Calculated properties

tetragonal BiAgMg in P4/nmm, S dopant on a Bi site (S(Bi)), 1-in-8 replacement by r2SCAN -> ΔE_sub -0.99 eV
UNi2 in P63/mmc, Nb substituting for U, 1 in 12 by MACE-MPA-0 (machine-learned potential) -> ΔE_sub 0.26 eV
rhombohedral Al3MnLa in R-3m, Mg dopant on a Mn site (Mg(Mn)), 1-in-7 replacement by r2SCAN+rVV10 -> ΔE_sub 2.80 eV
tetragonal ordered Mg0.4Zn0.6S0.8Se0.2 in I-4m2, P dopant on a S site (P(S)) (next to 4 Zn), 1-in-12 replacement by PBEsol -> ΔE_sub 2.56 eV
MoOBr4 in I4, N substituting for O, 1 in 5 by HSE06 (remark: doubtful: it includes the strain energy of another functional's geometry) -> ΔE_sub 3.93 eV
monoclinic ordered Hf0.5Ti0.5GeO4 in Cm, N dopant on an O site (N(O)) (site 4 of 8), 1-in-24 replacement by HSE06 -> ΔE_sub 4.73 eV
orthorhombic Sn3Ag7Au2 in Amm2, Al dopant on a Sn site (Al(Sn)) (next to 6 Ag and 6 Sn), 1-in-9 replacement by TM (remark: doubtful: it includes the strain energy of another functional's geometry) -> ΔE_sub -0.12 eV
hexagonal AuTi4C2As in P-6m2, Li dopant on an Au site (Li(Au)), 1-in-4 replacement by r2SCAN -> ΔE_sub 1.04 eV
Ca3Pt2Ga9 in C2/m, Ta substituting for Ca (16-fold site), 1 in 6 by vdW-DF-C09 (remark: doubtful: it includes the strain energy of another functional's geometry) -> ΔE_sub 3.41 eV
tetragonal PbSe2 in I4/mcm, Sb dopant on a Se site (Sb(Se)), 1-in-16 replacement by r2SCAN+SOC -> ΔE_sub 0.84 eV
cubic AgAuCa2 in Fm-3m, Cu dopant on an Au site (Cu(Au)), 1-in-8 replacement by HSE06 -> ΔE_sub 1.43 eV
cubic CuNiScMg in F-43m, Zr dopant on a Sc site (Zr(Sc)), 1-in-8 replacement by r2SCAN+rVV10 -> ΔE_sub 0.04 eV
monoclinic ZrAg2RbCsTe4 in P2, P dopant on a Te site (P(Te)) (site 1 of 2), 1-in-16 replacement by PET-OMat-S (machine-learned potential) -> ΔE_sub 1.44 eV
hexagonal PdSrP in P6_3/mmc, S dopant on a P site (S(P)), 1-in-8 replacement by optB88-vdW (remark: doubtful: it includes the strain energy of another functional's geometry) -> ΔE_sub -1.10 eV
layered perovskite Sr2RuO4 in I4/mmm, Y substituting for Sr, 1 in 10 by N12 (remark: doubtful: it includes the strain energy of another functional's geometry) -> ΔE_sub -1.46 eV
tetragonal CuPdPtFe in I-4m2, Pb dopant on a Pd site (Pb(Pd)), 1-in-8 replacement by r2SCAN+rVV10 (remark: doubtful: it includes the strain energy of another functional's geometry) -> ΔE_sub 1.80 eV
tetragonal Mo2Ta3 in I4/mmm, Pb dopant on a Mo site (Pb(Mo)), 1-in-10 replacement by HSE06 -> ΔE_sub 1.04 eV
monoclinic Pd2PtTe4Se2 in Cm, S dopant on a Se site (S(Se)) (next to 3 Pd), 1-in-6 replacement by LDA (remark: doubtful: it includes the strain energy of another functional's geometry) -> ΔE_sub -0.06 eV
Rb2HfF6 in P-3m1, Na substituting for Rb, 1 in 6 by WC (remark: doubtful: it includes the strain energy of another functional's geometry) -> ΔE_sub 0.63 eV
tetragonal LaBaSb in I4/mmm, Sn dopant on a Sb site (Sn(Sb)), 1-in-10 replacement by r2SCAN -> ΔE_sub 0.91 eV
monoclinic Mn5Li7O12 in P2/m, Fe dopant on a Mn site (Fe(Mn)) (site 1 of 3), 1-in-10 replacement by PBEsol (remark: doubtful: the run may have ended in a false, metastable or unconverged electronic or spin state) -> ΔE_sub 0.97 eV
Ba2MgAu4Si3 in P-4m2, Al substituting for Si (4-fold site), 1 in 12 by r2SCAN+D3(BJ) -> ΔE_sub -0.32 eV
orthorhombic CuTi5 in Cmmm, Pt dopant on a Cu site (Pt(Cu)), 1-in-6 replacement by r2SCAN+rVV10 -> ΔE_sub -2.15 eV
monoclinic ordered Ga0.375Al0.625As0.875Sb0.125 in Cm, Hg dopant on a Ga site (Hg(Ga)) (site 2 of 3), 1-in-6 replacement by MACE-MPA-0 (machine-learned potential) -> ΔE_sub 1.33 eV